According to DFT (PBEsol), monoclinic Ti-Bi compound TiBi4 (space group C2/c) (remark: doubtful: it relaxed to a cell whose proportions differ from the given one's by over 8%) has an average volume per atom of 27.8 Å³/atom. According to r2SCAN+D3(BJ), a sheet of SbSe (space group C2/m) (1 layer) (remark: doubtful) has an E_vac − EF of 4.67 eV. According to HISS, a two-dimensional (2D) nanosheet of rhombohedral GeSbTe3 (space group R-3) (2 ML) has a calculated band-gap energy of 1.07 eV. According to N12, gold incorporated on the tungsten sublattice in ω-WB2 (on 1 of 16 sublattice sites) (remark: doubtful: it includes the strain energy of another functional's geometry) has a ΔE_sub of 3.89 eV. At the DFT (PBEsol) level, the (110) surface of InGaAsSb (space group P4mm) (8.1 Å film) shows an E_vac − EF of 4.14 eV. At the r2SCAN meta-GGA level, a (11-20) slab of rhombohedral Bi2SbTe (space group R-3m) (slab thickness = 11.5 Å) (remark: doubtful: it includes the strain energy of another functional's geometry) shows a γ_surf of 0.23 J/m². At the DFT (PBEsol) level, Li2CaBr4 (space group C2/m) shows a formation enthalpy of -1.87 eV/atom. According to HSE06 hybrid DFT, a (11-20) slab of rhombohedral InAl3As3Sb (space group R3m) (slab thickness = 8.4 Å) has a calculated direct gap Eg,dir of 1.941 eV. At the r2SCAN meta-GGA level, a (001) slab of monoclinic iridium platinum germanide IrPtGe2 (space group P21/m) (slab thickness = 12.4 Å) shows an E_vac − EF of 4.55 eV. According to r2SCAN+D3(BJ), niobium incorporated on the silicon sublattice in CdI2-type SiS2 (6.25% Nb doping) has a total spin magnetic moment of the cell of 1 μB and a maximum spin magnetic moment on a single atom of 0.539 μB. At the HSE06 hybrid DFT level, a neutral In vacancy in Ti2Pd2InGa (space group P-6m2) (36-atom cell, from the pure elements) (remark: doubtful: it includes the strain energy of another functional's geometry) shows a ΔEf of 1.39 eV. According to DFT (PBEsol), a (110) slab of tetragonal Rh-Ni compound RhNi4 (space group I4/m) (slab thickness = 7.9 Å) has an electronic density of states near the Fermi level (within about 0.2 eV) of 1.573 states/eV per atom, a DOS spin polarization near EF of -52.48 % and a maximum spin magnetic moment on a single atom of 0.830 μB. According to HSEsol, iodine incorporated on the selenium sublattice in hexagonal W3Se2Te4 (space group P-6m2) (on 1 of 8 sublattice sites) (remark: doubtful) has a total spin magnetic moment of the cell of 0.500 μB and a maximum spin magnetic moment on a single atom of 0.181 μB. At the DFT (PBEsol) level, Hg substituting for Ga (10-fold site) in La3Ga3Al8 (space group Immm) (1 in 9) shows a ΔE_sub of 0.03 eV. At the HSE06 hybrid DFT level, the (11-20) surface of Ga4AlN2As3 (space group R3m) (3.7 Å film) shows a CBM depth below vacuum of 3.22 eV. According to r2SCAN meta-GGA, a neutral oxygen-site vacancy (site 3 of 4) in monoclinic MgNiP2O7 (space group C2) (calculated in a cell of 33 atoms) has a mean outward NN displacement Δr around the defect of -0.039 angstrom and a max. displacement of host atoms of 0.603 angstrom.